Simulation summary

According to HSE06, N substituting for O together with added H near the amorphous SiO$_2$/amorphous InGaZnO$_4$ interface (structural model 2) (a-InGaZnO$_4$ side of interface 1, d = 1.5 Å) (remark: one site in one model; not checked against measurements) has a H binding energy at fixed charge state q = 0 (free-atom reference, positive = bound) of 4.67 eV and a binding energy of H relative to a free H atom (positive if bound), Fermi level at the CBM of amorphous InGaZnO$_4$ of 4.67 eV. According to r2SCAN, Sn on Ga's site with added H near the interface of amorphous Al2O3 on amorphous InGaZnO4 (2.5 Å into the amorphous InGaZnO4 from interface 1) (remark: one site in one model; includes a wider rearrangement of the stack; not checked against measurements) has a H binding energy with E$_F$ at the valence band edge of a-InGaZnO$_4$ (free-atom reference, positive = bound) of 4.62 eV, an E$_b$(H) at E$_F$ = midgap of a-InGaZnO$_4$ (vs. free H atom, E$_b$ > 0 means bound) of 3.86 eV and a binding energy of H relative to a free H atom (positive if bound), Fermi level at the CBM of amorphous InGaZnO$_4$ of 3.11 eV.